Calculated properties

- pristine monoclinic HfO₂(001), surface O atom (bonded to 2 Hf, and to B of the adsorbate; level with the adsorbate-free surface's top heavy atom) beside intact adsorbed BCl3, coverage 0.95 per nm²: r²SCAN ΔSCF on r²SCAN+rVV10 geometries (remark: its lab check passed, but had no case like this; the surface is metastable, as it has a lower form; at best metastable, as a reacted form is lower; a bond of the surface opens) binding energy Eb of the oxygen 1s level with respect to the vacuum level of the surface without adsorbates (calibrated to one measured line) 537.24 eV, XPS chemical shift of O 1s from the substrate component 1.20 eV, O 1s BE shift from the substrate line (initial-state part only) 0.54 eV, screening component of the substrate-referenced oxygen 1s binding-energy shift 0.66 eV